First-principles data

Compound, Space group, Theory, Remark, Energy of mixing from Zr2Al and Hf2Al in the P-62m structure [meV/atom]
ordered Hf1.75Zr0.25Al, "Cm, No. 8", AM05, doubtful: it includes the strain energy of another functional's geometry, 2.821